Computed values

1. bare Ru(0001) substrate, ordered monolayer of the phosphonic acid C12H27O3P (R-PO(OH)2 → RPO3* + H2, R = dodecyl), 1-molecule cell, 3.97 molecules/nm²: rev-vdW-DF2 (remark: this kind of calculation missed its lab check; such tilts were far too large) tilt of the tails from the surface normal 45 degrees
2. Ti5Si3 (space group P63/mcm), r2SCAN structure: HSE06 + Boltzmann transport with a constant mean free path (remark: not checked against measurements) transverse orbital magnetoresistance Δρ/ρ (averaged over three axes, with field times mean free path at 100 T nm) 1.1 %, transverse orbital magnetoresistance Δρ/ρ (averaged over three axes, with field times mean free path at 1000 T nm) 28 %, longitudinal orbital magnetoresistance Δρ/ρ (averaged over three axes, with field times mean free path at 100 T nm) 0.28 %, longitudinal orbital magnetoresistance Δρ/ρ (averaged over three axes, with field times mean free path at 1000 T nm) 7.6 %